Computed values

Compound, System, Functional, Remark, Result
gas-phase reaction Al(C2H5)2(EtCp) → Al(C2H5)2 + EtCp, -, optB88-vdW//PBE0-D3(BJ), not checked against measurements, molar enthalpy of reaction at 298 K 303.2 kJ/mol
WSi2, "step edge parallel to [1-10] between (110) terraces, C11b structure, unreconstructed, one layer high, from the vicinal (3 3 -2) surface with terraces 11.7 Å wide, third lowest-energy edge termination in PBEsol at midway chemical potentials, whose least coordinated atom is W with 5 neighbours, with 1 fewer Si atom per period than the crystal and its terraces would have", LDA on rescaled PBEsol geometries, the same calculation in r2SCAN+rVV10 missed its lab check; the unreconstructed terrace may be unstable against steps, step formation energy per period at chemical potentials midway between the elemental limits 1877 meV; E_step per unit length (μ midway between the pure-element limits) 415.6 meV/Å; step energy per repeat unit under W-rich conditions (Δμ_W = 0 relative to elemental W) 1553 meV; step energy per repeat unit under Si-rich conditions (Δμ_Si = 0 relative to elemental Si) 2201 meV